We ran MACE-MPA-0 (machine-learned potential) on Pt2Cu2AsPS4 (Cm) (at 12 GPa) and found that its lowest zone-center optical phonon frequency (negative if imaginary) is 86.00 cm-1.